DFT results

According to r2SCAN+rVV10, a B atom (in BCl2; bonded to 2 Cl, and to N of the surface) of reacted BCl3 (split into BCl2 (on N) and Cl (on Si)) on bare β-Si₃N₄ (101̄0) surface (adsorbate coverage of 0.76 per nm²) (remark: other products may be lower) has a shortest B–Cl bond of 1.75 angstrom, a B-Cl bond length (max) of 1.79 angstrom, a boron–nitrogen bond distance to the surface of 1.42 angstrom and a vertical distance above the highest heavy atom of the adsorbate-free surface of 1.4 angstrom.
At the r2SCAN+rVV10 level, a B atom (bonded to 3 Cl, and to F of the surface) of intact adsorbed BCl3 on F-covered AlN(0001) (3 F per 4 topmost Al) (adsorbate coverage of 1.00 per nm²) (remark: the slab has an unscreened polarization field; a bond of the surface opens) shows a shortest B–Cl bond of 1.74 angstrom, a B-Cl bond length (max) of 1.94 angstrom, a boron–fluorine bond distance to the surface of 1.46 angstrom and a vertical distance above the highest heavy atom of the adsorbate-free surface of 0.9 angstrom.